## amorphous In-Ga-Zn oxide (In:Ga:Zn = 3:1:1), O atom (bonded to 2 In and 1 Ga; to 3 In and 1 Ga without the defect; 3.05 Å from the defect) at an O vacancy holding two H (charge +2; as one H on metal and a hydroxyl; the missing O was bonded to 1 In and 2 Ga; nearest metals Ga at 1.9 Å, Ga at 2.2 Å, In at 2.8 Å, In at 3.4 Å and In at 3.5 Å)
HSE06 on r2SCAN geometries results
remark: such values missed their lab check; a learned potential made the glass
NQCC C_Q for ¹⁷O: 3.89 MHz

## the 180° domain wall on (110) in polar orthorhombic (Pca21) HfO2, with the tetragonal pattern kept and the polar layers in register
r2SCAN+rVV10 results
remark: not checked against measurements
calculated VBM–CBM gap (with the walls, on the supercell's k-mesh): 4.9 eV

## polar orthorhombic (Pca21) Hf0.5Zr0.5O2, clamped to the polar phase's (101) plane at +2% biaxial strain, in its own lowest orientation, one quasi-random Hf16Zr16O64 cell
DFT (PBEsol) results
remark: not checked against measurements
shortest edge length of the pseudo-cubic unit cell: 5.064 Å
pseudocubic lattice parameter b_pc, with a_pc ≤ b_pc ≤ c_pc: 5.135 Å
longest pseudocubic lattice constant: 5.250 Å

## layered hexagonal (held flat) ZnO with Be on 25% of the cation sites, clamped to the wurtzite phase's (0001) plane at 0% biaxial strain, one quasi-random Zn36Be12O48 cell
DFT-LDA results
remark: not checked against measurements
relative energy (wurtzite film = 0): 257.2 meV per formula unit